Computed values

We ran hybrid DFT (HSE06) on cadmium on the niobium site (12-fold site) in Nb5Te4 (I4/m, tetragonal) (1 out of 15) and found that its near-Fermi-level density of states (DOS, window half-width ≈ 0.4 eV) is 0.510 states/eV per atom.

We ran DFT (r2SCAN) on the neutral molybdenum vacancy in MoSi (P4/nmm, tetragonal) (32-atom simulation cell) and found that its near-Fermi-level density of states (DOS, window half-width ≈ 0.4 eV) is 0.379 states/eV per atom.

We ran DFT (r2SCAN) on Ni4PdSc5 (P4/mmm, tetragonal) and found that its near-Fermi-level density of states (DOS, window half-width ≈ 0.4 eV) is 0.640 states/eV per atom.

We ran EAM (force field) on AgPt8 (P-31m, trigonal) and found that its shear modulus (VRH average) is 63.70 GPa, its VRH Young's modulus is 177.3 GPa, its elastic modulus C11 is 367.4 GPa, its elastic modulus C12 is 232.7 GPa, its elastic modulus C13 is 221.0 GPa and its elastic modulus C33 is 376.2 GPa.